| Compound | System | Theory | Remark | Result |
|---|---|---|---|---|
| amorphous Ga-Zn oxide (Ga:Zn = 5:1) | Ga atom (with a share of the trapped electrons; neighbours O at 1.84, 1.94 and 2.00 Å; nearest metal Ga at 2.46 Å; 1.52 Å from the defect) at an O vacancy (charge 0; the missing O was bonded to 3 Ga; nearest metals Ga at 1.5 Å, Ga at 1.6 Å, Ga at 2.1 Å, Ga at 3.6 Å and Ga at 3.7 Å) | r2SCAN meta-GGA | such values missed their lab check; a learned potential made the glass | quadrupole interaction constant C_Q of the ⁷¹Ga nucleus -37.0 MHz; η<sub>Q</sub> 0.50 |
| In-Ga-Zn oxide (amorphous, 1:4:1 metal atomic ratio) | Ga atom (bonded to 4 O; 3.78 Å from the defect) at an O vacancy (charge 0; the missing O was bonded to 2 Ga and 1 Zn; nearest metals Zn at 1.3 Å, Ga at 1.5 Å, Ga at 2.9 Å, Ga at 3.2 Å and Ga at 3.3 Å) | LAK on r²SCAN geometries | such values missed their lab check; a learned potential made the glass | quadrupole interaction constant C_Q of the ⁷¹Ga nucleus 20.9 MHz |
| amorphous GaZnO_x (Ga/Zn = 2/1) | Ga atom (bonded to 4 O at 1.83 to 1.93 Å), defect-free, melt-quenched sample 6 | r²SCAN with semicore states | such values missed their lab check; a learned potential made the glass | quadrupole interaction constant C_Q of the ⁷¹Ga nucleus 21.0 MHz |
| amorphous InGaO_x (In/Ga = 1/5) | Ga atom (bonded to 5 O; 3.66 Å from the defect) at an O vacancy (charge 0; the missing O was bonded to 3 Ga; nearest metals Ga at 1.5 Å, Ga at 1.5 Å, Ga at 3.4 Å, Ga at 3.7 Å and Ga at 3.7 Å) | HSE06 on r²SCAN geometries | such values missed their lab check; a learned potential made the glass; includes a lasting rearrangement of the glass; the sign means little, as η is near 1 | quadrupole interaction constant C_Q of the ⁷¹Ga nucleus 20.2 MHz |
| amorphous In-Ga oxide (In:Ga = 1:2) | Ga atom (bonded to 4 O at 1.81 to 1.89 Å), defect-free, quenched sample 4 | r²SCAN with semicore states | such values missed their lab check; a learned potential made the glass | quadrupole interaction constant C_Q of the ⁷¹Ga nucleus -13.2 MHz |